Computed values

| Crystal | Symmetry | Method | Energy of formation [eV per atom] |
|---|---|---|---|
| ZnV4C2As | P-6m2 | DFT-r2SCAN | -0.54 |